According to HISS, Hf10Ga6C in P-31m has a calculated band gap E_g of 0.0 eV.